{"compound": "Ti4AuSiN2", "space_group": "#187", "method": "HSE06 hybrid DFT", "bulk modulus [GPa]": 200}
{"compound": "YAlF6", "space_group": "#225", "method": "r2SCAN meta-GGA", "remark": "doubtful", "hole mass (harmonic mean over directions) [m_e]": 3.872}
{"compound": "La3Zn2Ge", "space_group": "#123", "method": "HSE03", "calculated band gap [eV]": 0.00}
{"compound": "cobalt distannide (CoSn2)", "space_group": "#225", "system": "(001) biaxial strain, ε = +1%", "method": "DFT (PBEsol)", "density of states within about 0.2 eV of the Fermi level [states/eV per atom]": 0.577, "mean Fermi velocity [10⁵ m/s]": 5.611, "energy relative to the unstrained cell [meV/atom]": 2.340, "mean in-plane stress, positive in tension [GPa]": 1.938}
{"compound": "SrCd3O4", "space_group": "Pm-3m", "system": "on the lattice of Cd3HgO4", "method": "r2SCAN meta-GGA", "remark": "without LO-TO splitting", "top optical phonon [cm⁻¹]": 483}
{"compound": "HfS", "space_group": "I41md", "method": "LAK", "volume [Å³ per atom]": 17.5}
{"compound": "AuAlSeS", "space_group": "Pma2", "method": "optB88-vdW", "volume [Å³ per atom]": 24.7}
{"compound": "rock-salt YP", "space_group": "Fm-3m", "method": "DFT-LDA", "shear modulus (Hill average) [GPa]": 65.02, "Young's modulus (Hill average) [GPa]": 159.2, "elastic constant C11 [GPa]": 234.4, "elastic constant C12 [GPa]": 27.23, "elastic constant C44 [GPa]": 47.17, "highest zone-centre vibration of the computed cell [cm⁻¹]": 295.2}
{"compound": "SrPbSn2O6", "space_group": "#44", "method": "SCAN", "calculated smallest direct gap [eV]": 2.721}
{"compound": "zinc-blende gallium antimonide", "space_group": "#216", "method": "DFT (PBEsol)", "calculated band gap [eV]": 0.00, "expt.": "band gap 0.67 eV (298 K)"}
{"compound": "LiScRhSb", "space_group": "F-43m", "method": "r2SCAN meta-GGA", "mean lattice thermal conductivity at 300 K [W/(m K)]": 9.558, "mean lattice thermal conductivity at 300 K with a single isotope of each element [W/(m K)]": 9.624}
{"compound": "BaCaBiBr", "space_group": "#166", "method": "DFT (PBEsol)", "mean electron mass [electron masses]": 0.64}